TiTa (P-6m2), superlattice with 1/1 periodicity; HSE; DOS within ~0.4 eV of E_F: 1.019 states/eV per atom
BaPdAgBiSb (P4/nmm), 1 + 1 superlattice; r²SCAN; DOS within ~0.4 eV of E_F: 0.370 states/eV per atom
RuTa3 (Cmcm); HSE; DOS within ~0.4 eV of E_F: 0.453 states/eV per atom
InV2C (P6_3/mmc); LDA; DOS within ~0.4 eV of E_F: 0.699 states/eV per atom
CoSi (Pnma); SOGGA; DOS within ~0.4 eV of E_F: 0.547 states/eV per atom
RhTa3 (Pm-3n); MS-B86bl; DOS within ~0.4 eV of E_F: 0.641 states/eV per atom
SnTi3 (Pmmn); r²SCAN; DOS within ~0.4 eV of E_F: 1.035 states/eV per atom
Nb2C (P-3m1); r²SCAN; DOS within ~0.4 eV of E_F: 0.421 states/eV per atom
WMoTa2N2 (P4mm), superlattice with 1/1 periodicity; mBEEF; DOS within ~0.4 eV of E_F: 0.269 states/eV per atom
Pt2Co8WMo (P-4m2), superlattice with 1/1 periodicity; r²SCAN (remark: doubtful); DOS within ~0.4 eV of E_F: 0.894 states/eV per atom; spin polarization ratio near the Fermi energy: -46.42 %; maximum spin magnetic moment on a single atom: 1.823 μ_B
Ni2ZrGe2 (I4/mmm); WC; DOS within ~0.4 eV of E_F: 0.652 states/eV per atom
RuN2 (Pnnm); GGA-PBEsol; DOS within ~0.4 eV of E_F: 0.482 states/eV per atom